Task: estimate the DFT-HSE06 result for a 2D sheet of MoS₃.
Answer: electron affinity (EA) 5.56 eV